Calculated properties

Calculations on Al5InAs4P2 (P3m1) (at 2 GPa) with DD-r2SCANH yield a calculated band gap of 2.37 eV.
With PBEsol, we obtain for Li2BrI (P4/mmm) (remark: doubtful) an average electron effective mass of 0.34 m0.
Calculations on W2NbCN2 (Amm2) (-2% uniaxial strain along [100]) with MACE-MPA-0 (machine-learned potential) yield an elastic strain energy of 7.637 meV/atom and a uniaxial stress σ (positive in tension) of -11.73 GPa.
With HSE06, we obtain for the magnesium zinc oxide MgZn2O3 (P-3m1) (+1.6% biaxial strain in the (0001) plane) a unit-cell parameter a of 3.059 angstrom, a c-axis lattice parameter of 14.60 angstrom, a D_calc of 5.700 g/cm3, a mean nearest-neighbour distance of 2.139 angstrom, a minimum distance from Zn to its nearest neighbors of 2.151 angstrom and a largest Zn–ligand distance in the first coordination shell of 2.159 angstrom.
Calculations on 4H(a)-tantalum diselenide (+1.8% shear strain between [1-100] and [0001]) with rev-vdW-DF2 yield a density of states within about 0.4 eV of the Fermi energy of 0.679 states/eV per atom, an elastic strain energy of 0.276 meV/atom and a σ_shear of 0.229 GPa.
Calculations on the titanium chromium nitride Ti2Cr2N3 (I4/mmm) with PET-OMat-S (machine-learned potential) yield a bulk elastic modulus of 149 GPa.
Calculations on the tungsten gallium carbide W2GaC (R-3m) (on the lattice of Nb2GaC) with PBEsol yield a density of states within about 0.2 eV of the Fermi energy of 0.912 states/eV per atom, an average band velocity magnitude at E_F of 3.989 10⁵ m/s, a C11 of 211.7 GPa, a C12 of 107.0 GPa, a C13 of 112.9 GPa and a C33 of 221.8 GPa.
Calculations on the strontium lead sulfide Sr2PbS3 (Immm) with evGW0@PBEsol yield a calculated band gap of 2.94 eV.